We ran DFT (r2SCAN) on NaBiS2 (Fdd2) and found that its formation energy from the elements is -0.86 eV atom⁻¹.
We ran r2SCAN+rVV10 on TiThYRbO6 (P4/nmm) and found that its modulus of elasticity in shear is 55 GPa and its E is 142 GPa.
When AuPt2Ti5C4 (P-3m1) is calculated with DFT (r2SCAN), the magnetic moment is 0.00 Bohr magnetons per atom.
We ran DFT (r2SCAN) on MgZn2-type Tc2Zr and found that its formation energy from the elements is -0.35 eV atom⁻¹.